We ran rev-vdW-DF2 on neutral C_i in Ca3Cu4 in R-3, No. 148 (28-atom supercell, Cu-rich conditions) (remark: doubtful: it includes the strain energy of another functional's geometry) and found that its energy of formation is 1.69 eV.
We ran optB88-vdW on neutral Rh_Si in MgRhSi2 in Cmcm, No. 63 (relative to the pure elements, supercell of 32 atoms) (remark: doubtful: it includes the strain energy of another functional's geometry) and found that its energy of formation is -0.12 eV.